Compound & Symmetry & Functional & Result \\
\hline
monoclinic Sr$_{2}$ZnMoO$_{6}$ & C2/m & r2SCAN & electron effective mass along the b axis 1.6 mₑ; effective mass m$_{n}$* for electrons 3° away from the c axis 1.8 mₑ; m$_{e}$* at 3° from the (100) plane normal 3.7 mₑ \\
monoclinic Rb$_{2}$In$_{2}$As$_{2}$O & C2/m & r2SCAN+rVV10 & electron effective mass along the b axis 0.16 mₑ; m$_{e}$* at 10° from the (100) plane normal 0.17 mₑ; effective mass m$_{n}$* for electrons 10° away from the c axis 0.21 mₑ \\